Simulation summary

V₃Se [Pm3̄n, no. 223] / DFT (r2SCAN) / volume: 13.0 Å³/atom
ordered MoAs₀.₅P₀.₅ [Imm2, no. 44] / HISS / volume: 14.8 Å³/atom
Cu₂IrGa [P4/mmm, no. 123] / HSE03 / volume: 13.0 Å³/atom
BaSrBi2O2Te3 [Cm] / DFT-PBEsol / volume: 28.5 Å³/atom